Computed values

| compound | symmetry | system | method | remark | surface energy [J/m2] |
|---|---|---|---|---|---|
| Fe₂Pt₂Ni₃ | C2/m, No. 12 | (100) surface plane, 4.1 Å film | DFT-r2SCAN | doubtful: it includes the strain energy of another functional's geometry | 2.35 |
| ZrTiSn | P6̄2m, No. 189 | (101̄0) surface plane, 6.4 Å film | PET-MAD-S 1.6 (machine-learned potential) | - | 1.93 |